First-principles data

Calculations on the reaction Hf(NO3)4 → HfN4O12* (with its ring open) on clean Cu(111) surface (surface cell area 0.88 nm²) with r2SCAN+rVV10 (remark: not checked against measurements) yield a reaction energy (from the separated reactants to the adsorbed products, with the surface annealed) of -3.50 eV.
With r2SCAN+rVV10, we obtain for the reaction MoOF4 → MoOF3* + F* at a full inhibitor layer of aniline (bound by aniline → C6H6N* + ½ H2; 2.6 per nm²), less one molecule per cell, on bare Mo(110) (1.54 nm² cell) (remark: not checked against measurements) a reaction energy (from the separated reactants to the adsorbed products) of -5.07 eV.
With rev-vdW-DF2, we obtain for isomerization of the cyclic adsorbate cyclo[CCCHCH(O)CHCH]* to ring-opened CCHCH(O)CHCHC* on Ru(10-15) (remark: not checked against measurements) a reaction energy (each species adsorbed separately) of -0.10 eV.
Calculations on the reaction O-H* + Ru(EtCp)2 → O-Ru(EtCp)* + EtCpH (Ru(EtCp)2 = bis(ethylcyclopentadienyl)ruthenium) at a full inhibitor layer of butanethiol (bound by BuSH + OH* → C4H9S* + H2O; 3.3 per nm²) on non-crystalline HfO2 with 6.7 surface OH groups per square nanometer (surface cell area 1.19 nm²) with ωB97M-V//r2SCAN+rVV10 (remark: not checked against measurements; one patch of a glass that a learned potential made) yield a reaction energy (from the separated reactants to the adsorbed products) of 0.44 eV.